Formula  Space group  Case  Theory  Remark  Result
Ru  P63/mmc, #194  Pt_Ru at the prismatic ⟨a⟩ edge dislocation, Burgers vector 1/3⟨11-20⟩, line along [0001], glide plane (1-100), one defect per 8.5 Å of line  r2SCAN on PBEsol geometries  this method missed its lab check in other metals  binding energy to the dislocation (positive if they attract) 0.57 eV
gas-phase ligand exchange Pt(CH3)3Cp + AlH3 → PtH(CH3)2Cp + AlH2(CH3)  -  -  PBE0-D3(BJ)//ωB97X-D3(BJ)  not checked against measurements  transition-state enthalpy at 298 K (relative to the separated reactants, singlet path, step 2 of 2) -33.1 kJ/mol
clean RuAl(110) slab  -  Si atom (bonded to 2 N and 2 C) of intact adsorbed SiMe2(NMe2)2, coverage 1.00 per nm²  r2SCAN ΔSCF on r2SCAN+rVV10 geometries  not checked against measurements; the hole is probably overscreened in this small cell  core-level Si 2p3/2 binding-energy shift (relative to Si bonded to 2 N and 2 C in gaseous SiMe2(NMe2)2, after adding the adsorbate-free surface's work function) 0.69 eV; final-state (screening) part of the Si 2p3/2 shift (relative to Si bonded to 2 N and 2 C in gaseous SiMe2(NMe2)2, after adding the adsorbate-free surface's work function) -1.84 eV
SiO2 (amorphous, 4.1 surface OH per nm²)  -  O atom (bonded to C and Ti; one of 3 alike) of intact adsorbed Ti(OMe)4, coverage 0.69 per nm²  r2SCAN on r2SCAN+rVV10 geometries  one small patch, and a learned potential made the glass; the surface is metastable, as it has a lower form  Bader charge of O (ground state) -1.12 e; Bader charge of O (with the core hole, counting its charge) -0.67 e; adsorbate's gain of Bader electrons with the core hole (which overstates the charge transfer) 0.12; range of the initial-state O 1s shifts over the like atoms (highest less lowest) 0.31 eV
Ge  -  (P_Ge + B_Ge) complex, at the measured lattice, charge 0, atom: P with 1 B at 2.06 Å and 3 Ge at 2.45 Å, part of the defect  r2SCAN meta-GGA  -  Bader charge of P (ground state) -0.56 e
wz-AlN with a cation-site Y concentration of 8.33%  -  stress-free, one quasi-random Al44Y4N48 cell  r2SCAN+rVV10  -  longitudinal sound speed along c at open circuit 10.13 km/s
β-Si3N4  P63/m  Fe on Si's site, charge 0, spin 2, about Cs symmetry, nucleus: N with 3 Si at 1.73 to 1.74 Å, 4.45 Å from the atom with the most spin  r2SCAN on HSE06 geometries  the ground state is unsure  quadrupole coupling eQVzz/h of ¹⁴N -2.09 MHz; net spin on the atom (in its Voronoi cell) -0.020 electrons
transformation of Si(NH2)3(NHBH2) plus HF into BH2(NH2) plus SiF(NH2)3 under aqueous conditions  -  undissociated molecules at 1 mol/L in pure water, no explicit solvent  PBE0-D3(BJ)/SMD//B3LYP-D4  ωB97M-V favors borates' fluorination far too much, to judge by measurements; the continuum hydrates HF too weakly  Gibbs energy of reaction at 25 °C -99.4 kJ/mol
oxidative addition reaction RhCl(PF3) + SiH2Cl2 → Rh(SiH2Cl)Cl2(PF3) in the gas phase  -  -  transition-state theory with Eckart tunneling on ωB97M-V//ωB97X-D3(BJ)  this method missed its lab check on rates; in ωB97M-V at 300 °C it's limited by collisions, so only an upper bound; needs a change of spin, so may be far slower; overstated, as the saddle lies below the reactants; may be far slower at low pressure  log10 of the rate constant in cm³ molecule⁻¹ s⁻¹ (100 °C, singlet path, high-pressure limit) -9.6; log10 of the rate constant in cm³ molecule⁻¹ s⁻¹ (200 °C, singlet path, high-pressure limit) -9.5; log10 of the rate constant in cm³ molecule⁻¹ s⁻¹ (300 °C, singlet path, high-pressure limit) -9.7; log10 of the rate constant in cm³ molecule⁻¹ s⁻¹ (400 °C, singlet path, high-pressure limit) -10.3
TiB2  P6/mmm  Ti migration by the vacancy mechanism, self-diffusion  optB86b-vdW on r2SCAN geometries  not checked against measurements; activation energies built on it missed their lab check  migration barrier (within the (001) plane) 5.98 eV; upper bound on the migration barrier (in all three dimensions) 8.54 eV
freestanding (101)-oriented tetragonal HfO2 (P42/nmc) thin film with a thickness of 5 cation layers  -  indexed on a 3.6 × 3.6 × 5.2 Å cell, at +3% biaxial strain, bare, held to its symmetry  LDA on r2SCAN+rVV10 geometries  not checked against measurements  energy of the equally strained crystal that it was cut from relative to the bulk monoclinic (P21/c) phase without strain 181.3 meV per cation
an interstitial N2 molecule in amorphous In-Ga-Zn oxide (In:Ga:Zn = 2:1:1)  -  at a site beside a void where it rests at charge 0 as an N2 molecule, with N bonded to no metal, and N bonded to Zn at 2.43 Å, Fermi level at the conduction band minimum, against N2 gas  HISS  a learned potential made the glass; not checked against measurements; without dispersion; one site in one model  formation energy (charge 0) 0.41 eV